{"compound": "B19 IrW", "space_group": "Pmma", "method": "r2SCAN", "heat of formation [eV atom⁻¹]": -0.30}